DFT results

SrMg$_{2}$PtZn (I4mm, no. 107) by DFT-r2SCAN → rigidity modulus 22.8 GPa, tensile modulus 59.6 GPa, ν 0.31, volumetric mass density 5.77 g cm⁻³, bulk modulus under hydrostatic loading 50.7 GPa, Ranganathan–Ostoja-Starzewski anisotropy index 0.19